Computed values

V$_{2}$BaF$_{7}$ (#14) by r2SCAN+U → net moment 0.50 μB/atom
Fe$_{9}$Ge (#12) by r²SCAN → net moment 2.29 μB/atom
In$_{3}$Pt$_{12}$Rh (#123) by r²SCAN → net moment 0.15 μB/atom
HfU$_{2}$Na$_{3}$N$_{6}$ (#12) by r²SCAN → net moment 0.00 μB/atom
Ga$_{2}$Co$_{3}$ (#123) by r²SCAN → net moment 0.48 μB/atom
Ba2TiVS6 (C2/m) by r²SCAN → net moment 0.10 μB/atom
CrPSe3S (C2/m) by r2SCAN+rVV10 → net moment 0.00 μB/atom
K2NaMgF6 (Fm-3m) by r²SCAN → net moment 0.10 μB/atom
Rh$_{7}$La$_{4}$P$_{6}$ (#229) by r²SCAN → net moment 0.02 μB/atom
4Ha-NbSe$_{2}$ by r2SCAN+rVV10 → net moment 0.02 μB/atom
V$_{4}$RhS$_{8}$ (#2) by r²SCAN → net moment 0.00 μB/atom
LiV2O4 (R-3m) by r2SCAN+U → net moment 0.43 μB/atom
NiUAs$_{2}$ (#129) by r²SCAN → net moment 0.00 μB/atom
YLaSb (#139) by r2SCAN+rVV10 → net moment 0.55 μB/atom
La3Fe2Pd2Ge4 (Immm) by r²SCAN → net moment 0.00 μB/atom
TiCr$_{2}$S$_{4}$ (#8) by r²SCAN → net moment 0.00 μB/atom